| Crystal | System | Method | Volume [Å3/atom] |
|---|---|---|---|
| full-Heusler MnRu2Si | +1.5% equibiaxial strain in (001) | DFT (PBEsol) | 12.7 |